DFT results

Q: What does PBEsol give for germanium monotelluride in R3m, no. 160 (polar rhombohedral structure, in biaxial tension in (10-10), equal strains in the plane, free along its normal) (remark: past the first instability in r2SCAN)?
A: The mean in-plane true stress (at 6% biaxial strain) is 3.49 GPa, the mean in-plane true stress (at 8% biaxial strain) is 4.07 GPa, the mean in-plane true stress (at 10% biaxial strain) is 4.43 GPa, the mean in-plane true stress (at 12% biaxial strain) is 4.62 GPa, the mean in-plane true stress (at 14% biaxial strain) is 4.76 GPa and the mean in-plane true stress (at 16% biaxial strain) is 4.83 GPa.

Task: estimate the RPBE result for niobium trialuminide in I4/mmm, no. 139 (D0₂₂ structure, equibiaxial tensile loading of the (100) plane, plane normal stress-free).
Answer: mean in-plane true stress (at 0.8% biaxial strain) 1.97 GPa, mean in-plane true stress (at 2% biaxial strain) 4.67 GPa, mean in-plane true stress (at 4% biaxial strain) 8.49 GPa, mean in-plane true stress (at 6% biaxial strain) 11.5 GPa and mean in-plane true stress (at 8% biaxial strain) 13.7 GPa

Task: estimate the RPBE result for Al3Sc in Pm-3m (L12 structure, in biaxial tension in (111), equal strains in the plane, free along its normal).
Answer: mean in-plane true stress (at 0.8% biaxial strain) 1.51 GPa, mean in-plane true stress (at 2% biaxial strain) 3.46 GPa, mean in-plane true stress (at 4% biaxial strain) 5.97 GPa, mean in-plane true stress (at 6% biaxial strain) 7.90 GPa, mean in-plane true stress (at 8% biaxial strain) 9.35 GPa and mean in-plane true stress (at 10% biaxial strain) 10.4 GPa

Task: estimate the RPBE result for gallium antimonide in F-43m, no. 216 (under equibiaxial tensile strain in the (111) plane, relaxed along the normal).
Answer: mean in-plane true stress (at 12% biaxial strain) 6.36 GPa, mean in-plane true stress (at 14% biaxial strain) 6.71 GPa, mean in-plane true stress (at 16% biaxial strain) 6.91 GPa, mean in-plane true stress (at 18% biaxial strain) 7.00 GPa, mean in-plane true stress (at 20% biaxial strain) 7.01 GPa and mean in-plane true stress (at 22% biaxial strain) 6.94 GPa

Task: estimate the RPBE result for aluminum arsenide in F-43m, no. 216 (under equibiaxial tensile strain in the (111) plane, relaxed along the normal).
Answer: mean in-plane true stress (at 0.8% biaxial strain) 1.14 GPa, mean in-plane true stress (at 2% biaxial strain) 2.72 GPa, mean in-plane true stress (at 4% biaxial strain) 5.05 GPa, mean in-plane true stress (at 6% biaxial strain) 6.96 GPa, mean in-plane true stress (at 8% biaxial strain) 8.49 GPa and mean in-plane true stress (at 10% biaxial strain) 9.68 GPa